amorphous InGaZnO4, 10 O atoms (those within 4 Å of the defect) at an O vacancy (charge 0; the missing O was bonded to 1 In, 1 Ga and 2 Zn; nearest metals Ga at 1.8 Å, In at 2.3 Å, Zn at 2.5 Å, Zn at 2.5 Å and Zn at 3.2 Å) / DFT (r2SCAN) (remark: not checked against measurements; a learned potential made the glass) / mean initial-state ΔE_B(O 1s) relative to the same atoms with no defect 0.07 eV
InMe3 adsorbed on fluorinated bixbyite In2O3(111), with 3.4 bridging F per nm², not dissociated, surface concentration 0.56E14 cm-2 / r²SCAN+rVV10 (remark: partly dissociated, with a bond stretched by over 18%; at best metastable, as a reacted form is lower in r2SCAN+rVV10; a bond of the surface opens) / shortest C_ads–In_surf bond distance 2.24 Å / shortest In_ads–F_surf bond distance 2.13 Å / largest In-C bond length change upon adsorption 0.540 Å